Computed values

Within r²SCAN+rVV10, C16H16N4O4 (space group #2) is found to have a nearest-neighbour H–N distance of 1.02 angstrom, a nearest-neighbour C–H distance of 1.08 angstrom, a nearest-neighbour C–O distance of 1.26 angstrom, a nearest-neighbour C–N distance of 1.32 angstrom and a shortest C–C bond length of 1.38 angstrom.
Within DFT-r2SCAN, NbV2Pd8 (space group #12) is found to have a nearest-neighbour V–Pd distance of 2.65 angstrom and a nearest-neighbour Nb–Pd distance of 2.74 angstrom.
Within DFT-r2SCAN, Ca2Rh3ZnAs4 (space group #115) is found to have a nearest-neighbour Rh–As distance of 2.44 angstrom, a nearest-neighbour Zn–As distance of 2.56 angstrom and a nearest-neighbour Ca–As distance of 3.23 angstrom.
MnSnSe3 (space group #11) was studied in r²SCAN+rVV10, where its nearest-neighbour Mn–Se distance equals 2.56 angstrom and its nearest-neighbour Sn–Se distance equals 2.61 angstrom.